Calculated properties

NiTaO4 (110) (space group I41md, #109), t_film = 7.0 Å by r2SCAN => calculated energy band gap 0.31 eV
BaIr2BAs (100) (space group I4mm, #107), t_film = 9.9 Å by HSE06 => calculated energy band gap 0.00 eV
Fe2Co (space group P-6m2), (11-20) surface, 3.6 Å film by HSEsol => calculated energy band gap 0.00 eV
Li4OBrCl (space group Cmcm, #63) by PBEsol => calculated energy band gap 4.79 eV
MgSbTe2Br (space group C2/m, #12) by GW (G₀W₀@r2SCAN) => calculated energy band gap 2.11 eV
HfZr2C3 (10-10) (space group P-3m1, #164), t_film = 14.2 Å by LDA => calculated energy band gap 0.00 eV
HgZnS2, (110) thin film, film thickness ~8 Å, plane indexed on the ordered lattice, Se replacing the outermost S atoms by vdW-DF2 => calculated energy band gap 1.27 eV
Ca4Pt2Pd (0001) (space group R-3m, #166), t_film = 7.9 Å by MS1 => calculated energy band gap 0.00 eV